First-principles data

## gallium monoarsenide (GaAs) (F-43m, No. 216), Li interstitial at the As-core Lomer dislocation, Burgers vector 1/2⟨110⟩, line along ⟨110⟩, glide plane (001), core structure: 5/7 ring, one defect per 16.0 Å of line
HSE06 on r2SCAN geometries results
remark: not checked against measurements; the crystal between the cell's cores is strongly sheared
most stable charge state (at the core, Fermi level 47% of the way up the gap): 1 e
most stable charge state (in the bulk, Fermi level 47% of the way up the gap): 1 e